Calculated properties

compound; case; theory; remark; result
SnSe₂ bilayer with antiparallel layers shifting laterally from AbC AcB to AbC BaC stacking order; under +4% biaxial strain, stacking listed bottom to top, anions in uppercase; LDA; the same calculation in r2SCAN+rVV10 missed its lab check; width of a shear domain wall in the Frenkel–Kontorova model 2.09 nm
non-crystalline Ga₂O₃; "Ga atom (bonded to 4 O; 3.98 Å from the defect) at interstitial H (charge -1; as H on metal; nearest metals Ga at 1.6 Å, Ga at 2.1 Å, Ga at 2.8 Å, Ga at 2.8 Å and Ga at 3.5 Å)"; r²SCAN; "not checked against measurements; a learned potential made the glass; usually not the lowest form at this charge; without the cell's charged background, about 0.2 eV higher per unit of positive charge; with the core hole its sign may differ"; "ΔEB(Ga 1s, initial state) with respect to the pristine-film Ga average -0.08 eV; Ga 1s binding energy shift without final-state effects, relative to the same atom in the absence of the defect -0.09 eV"